Simulation summary

In experiments on GeO2 (P3121), the band gap is 6.6 eV (hexagonal, quartz type).
Task: estimate the LDA result for alpha-quartz germania in No. 152.
Answer: computed minimum direct energy gap 3.495 eV

Task: estimate the HSE06 result for Sr2Cd2SiGe in P4mm.
Answer: ΔH$_{f}$ -0.41 eV/atom